Computed values

W3VS7Se (Pm) was studied in TM, where its near-Fermi-level density of states (DOS, window half-width ≈ 0.4 eV) equals 0.291 states/eV per atom. A (100) slab of MgZn₂S₂Te (Imm2) (d_slab = 10.0 Å) was studied in HISS, where its conduction band minimum below the vacuum level equals 3.04 eV. Within PBEsol, I_{Se} in Ba₄BiSe₂ (I4₁/amd) (1/8 substitution) is found to have a near-Fermi-level density of states (DOS, window half-width ≈ 0.4 eV) of 0.695 states/eV per atom. Al_{Si} (6-fold site) in ZrNi₆Si₄ (P-6m2) (1/12 substitution) was studied in LDA, where its near-Fermi-level density of states (DOS, window half-width ≈ 0.4 eV) equals 0.513 states/eV per atom. C_{S} (site 2 of 2) in Y₆As₂PS₃ (P-1) (1/9 substitution) was studied in PET-MAD-S 1.6 (machine-learned potential), where its substitution energy E_sub equals 3.33 eV. Within r2SCAN, Sb_{Sn} in La₄Sn₃ (I-43d) (1/12 substitution) is found to have a cell length a of 9.835 angstrom, an average bond length at the dopant site (8 nearest neighbors) of 3.420 angstrom and a change in cell volume per atom of -0.325 %. Within SOGGA, a (001) slab of Mg₅In₂Sn₂ (C2/m) (d_slab = 12.4 Å) is found to have an E_vac − EF of 3.66 eV. Within r2SCAN, a neutral Te vacancy (site 2 of 2) in Y6Si2AsTe3 (P-1) (36-atom cell) is found to have a mean outward relaxation of the nearest neighbours around the defect of -0.011 angstrom and a displacement d_max of the most displaced host atom of 0.033 angstrom.